{"formula": "Pb2SeS", "case": "sheet", "xc": "PET-OMAD-S (machine-learned potential)", "remark": "doubtful: the cell and its end members may not have kept one structure", "ΔE_mix vs. isostructural 2D PbSe and 2D PbS [meV/atom]": 1.976}